DD-RSH-CAM run on alpha-quartz SiO2 [No. 154], B on the O site (remark: this charge state isn't settled) finished: dNN(B–O) at q = +3 = 1.45 angstrom, off-center displacement of B (charge state +3) = 3.25 angstrom, dNN(B–O) at q = +1 = 1.35 angstrom, off-center displacement of B (charge state +1) = 0.67 angstrom, dNN(B–Si) at q = 0 = 1.92 angstrom, off-center displacement of B (charge state 0) = 0.35 angstrom
HSE06 run on sinoite (Si2ON2), B on the Si site finished: dNN(B–O) at q = +1 = 1.42 angstrom, off-center displacement of B (charge state +1) = 0.05 angstrom, dNN(B–O) at q = 0 = 1.46 angstrom, off-center displacement of B (charge state 0) = 0.11 angstrom, dNN(B–O) at q = -1 = 1.48 angstrom, off-center displacement of B (charge state -1) = 0.05 angstrom
DD-RSH-CAM run on rutile (TiO2), B on the Ti site finished: dNN(B–O) at q = +3 = 1.41 angstrom, off-center displacement of B (charge state +3) = 0.96 angstrom, dNN(B–O) at q = +2 = 1.45 angstrom, off-center displacement of B (charge state +2) = 0.86 angstrom, dNN(B–O) at q = -1 = 1.38 angstrom, off-center displacement of B (charge state -1) = 1.15 angstrom
r2SCAN run on bixbyite In2O3 [Ia-3], B on O's site finished: dNN(B–O) at q = +5 = 1.47 angstrom, off-center displacement of B (charge state +5) = 2.56 angstrom, dNN(B–O) at q = +4 = 1.47 angstrom, off-center displacement of B (charge state +4) = 2.60 angstrom, dNN(B–O) at q = +3 = 1.48 angstrom, off-center displacement of B (charge state +3) = 2.65 angstrom
HSE06 run on ferroelectric LiTaO3 [No. 161], B at an interstitial site finished: dNN(B–O) at q = +3 = 1.35 angstrom, dNN(B–O) at q = +1 = 1.48 angstrom, dNN(B–O) at q = -1 = 1.41 angstrom
r2SCAN run on cubic SrTiO3 [No. 221], B on the Sr site finished: dNN(B–O) at q = +1 = 1.38 angstrom, off-center displacement of B (charge state +1) = 1.63 angstrom
r2SCAN run on α-TeO2 [P41212], B on O's site (remark: this charge state isn't settled) finished: dNN(B–O) at q = +5 = 1.36 angstrom, off-center displacement of B (charge state +5) = 2.03 angstrom, dNN(B–O) at q = +3 = 1.38 angstrom, off-center displacement of B (charge state +3) = 2.33 angstrom, dNN(B–O) at q = +1 = 1.38 angstrom, off-center displacement of B (charge state +1) = 2.47 angstrom